Simulation summary

Sc5Co2Pd4Sn2Sb3 [I-4m2], (103) surface | r²SCAN | E_surf 1.6 J m-2
Nb3Mn3BeSi2 [P-62m], (11-20) surface | r²SCAN | E_surf 2.5 J m-2
(100)-oriented FeCoB surface [Fmmm] | GGA-PBEsol | E_surf 3.3 J m-2
(11-23)-oriented La2Ru3Ge surface [R-3m] | GGA-PBEsol | E_surf 1.4 J m-2